DFT-r2SCAN gives Mo4Co4SiGe3 (space group P-43m) a computed band-gap energy of 0.00 eV.
DFT-PBEsol gives Zr4Ni4LiAg (space group P4/mnc) an electronic DOS in a window of about ±0.4 eV centered on the Fermi energy of 0.810 states/eV per atom and an energy relative to the P4/m ordering of 0.658 meV atom⁻¹.
optPBE-vdW gives BaCaMnCoO5 (space group I4/mmm) (+1% uniaxial strain along [001]) an electronic DOS in a window of about ±0.4 eV centered on the Fermi energy of 0.493 states/eV per atom, a spin polarization near EF of -32.98 % and a largest local spin magnetic moment μ_spin of 3.030 Bohr magnetons.
DFT-r2SCAN gives VCoGe2 (space group P4/nmm) an elastic modulus C33 of 240.7 GPa, an elastic modulus C44 of 97.65 GPa, a Poisson's ratio νH in the Hill approximation of 0.254, a longitudinal wave velocity of the polycrystalline aggregate of 5.943 km s⁻¹, a polycrystalline shear wave velocity of 3.414 km s⁻¹ and a Debye temperature from elastic wave velocities of 474.9 K.
MACE-MPA-0 (machine-learned potential) predicts that Bi₂CoZr₂Hf₄ (space group Amm2) (remark: without LO-TO splitting) has a maximum zone-center phonon frequency (no LO-TO splitting) of 192 cm-1.
DFT-PBEsol predicts that Ga₄AlNP₄ (space group P1) (biaxially strained by -2.4% in the (001) plane) has a V/N of 17.4 Å³ per atom.
DFT-r2SCAN gives GaInAsSb (space group P4/mmm) (at 1 GPa) an a-axis length of 4.006 Å, a unit cell dimension c of 5.806 Å, a crystal density of 6.795 g cm⁻³, a mean NN distance of 2.833 Å, a shortest In–neighbor distance in the first coordination shell of 2.833 Å and a largest In–ligand distance in the first coordination shell of 2.903 Å.
r²SCAN+D3(BJ) gives C₈H₇BrO₂Ru (space group P1̄) (at 4 GPa) (remark: without LO-TO splitting) a maximum zone-center phonon frequency (no LO-TO splitting) of 3329 cm-1.
SOGGA predicts that Hg₂Cs₂Br₂I₃Cl (space group Pm) has a computed band-gap energy of 2.14 eV.
Experiment gives TiO2 (anatase, I41/amd) a hole mass of 0.8 m_e (298 K). optPBE-vdW gives brookite titanium dioxide a reciprocal of the direction-averaged inverse hole effective mass of 1.519 m_e.
PBEsol+SOC predicts that CoPtFe₅Mn (space group Amm2) (at 7.5 GPa) has a total magnetic moment per atom of 2.15 μ_B/atom.
MACE-MPA-0 (machine-learned potential) predicts that Au3In4Sn (space group P4mm) (remark: doubtful: it relaxed to a cell whose proportions differ from the given one's by over 8%) has a V/N of 23.2 Å³ per atom.
DFT-r2SCAN predicts that MoMn₃O₆ (space group R3̄) (remark: doubtful: the gap is so narrow that the bands may be inverted) has a reciprocal of the direction-averaged inverse hole effective mass of 1.488 m_e.
PET-OMAD-S (machine-learned potential) predicts that AgAuHf₂ (space group Pmma) has a V/N of 18.8 Å³ per atom.
Experiment gives CdO (Fm-3m) an optical gap of 2.29 eV (polycrystal, direct, Burstein-shifted, electron concentration 0.9 to 1.6e20 cm-3, photocurrent quantum yield spectra). M06-SX gives B2 cadmium oxide a computed band-gap energy of 0.00 eV.
PET-MAD-S 1.6+D3(BJ) (machine-learned potential) predicts that CsRbAg2SSe (space group Amm2) (remark: without LO-TO splitting) has a maximum zone-center phonon frequency (no LO-TO splitting) of 332 cm-1.